First-principles data

Crystal, Space group, Case, Theory, Remark, A_iso(⁴³Ca) [MHz], Anisotropic ⁴³Ca hyperfine constant b (A∥ = a + 2b) [MHz]
sapphire (Al2O3), -, "carbon-on-aluminum substitution adjacent to a calcium-on-aluminum substitution (C_Al–Ca_Al), charge -3, spin 1/2, about C1 symmetry, nucleus: Ca with 6 O at 2.06 to 2.40 Å and 1 C at 2.75 Å, part of the defect, 2.75 Å from the atom with the most spin", PBEsol on HSE06 geometries, the isotropic part lacks core polarization, 0.43, -0.12
wurtzite GaN, P63mc, "calcium-on-gallium substitution adjacent to a silicon-on-gallium substitution (Ca_Ga–Si_Ga), charge +1, spin 1/2, about C1 symmetry, nucleus: Ca with 4 N at 2.20 to 2.26 Å, part of the defect, 2.26 Å from the atom with the most spin", r2SCAN on HSE06 geometries, the isotropic part lacks core polarization, -6.01, -6.21